With DFT-r2SCAN, we obtain for As2CuO8Sr2 [C2/m] a pressure coefficient of the band gap dE_g/dP of 3.2 meV/GPa, a theoretical volumetric deformation potential of the energy gap of -0.20 eV, a theoretical volume deformation potential of the minimum direct band gap of -0.49 eV, a normalized volume derivative of the magnetic moment, (V/M)(dM/dV) of 0.07 and an inverse volume compressibility of 61.0 GPa. With r2SCAN+U, we obtain for FeRh2O6 [P-31m] a partial DOS of Fe 3d states at EF per eV and Fe atom of 0.073, a partial DOS of Rh 4d states at EF per eV and Rh atom of 0.79 and a partial DOS of O 2p states at EF per eV and O atom of 0.29.